DFT results

[r²SCAN+rVV10] EtOH adsorbed on W(110), with half a layer of O in threefold hollows (2×1), coverage 0.88 per nm², intact: shortest bond from adsorbate O to surface W = 2.36 Å, largest C-O bond length change upon adsorption = 0.046 Å, largest O-H bond length change upon adsorption = 0.013 Å